Simulation summary

Crystal  System  Method  Remark  Quadrupole coupling C_Q of ¹¹⁵In [MHz]
non-crystalline InGaZnO4 formed by cooling at 3 kelvin per picosecond  In atom (bonded to 5 O; 3.76 Å from the defect) at an O vacancy (charge +2; the missing O was bonded to 2 Ga and 2 Zn; nearest metals Ga at 2.1 Å, Zn at 2.2 Å, Zn at 2.3 Å, Ga at 2.3 Å and In at 3.4 Å)  LAK on r2SCAN geometries  such values missed their lab check, which had only other elements; a learned potential made the glass  -275